{"compound": "NbTaVC3", "space_group": "I4mm, tetragonal", "method": "SevenNet-l3i5 (machine-learned potential)", "VRH shear modulus G [GPa]": 164.6, "polycrystalline Young's modulus (Hill) [GPa]": 425.0, "C11 [GPa]": 576.5, "C12 [GPa]": 311.1, "C13 [GPa]": 144.5, "C33 [GPa]": 697.9}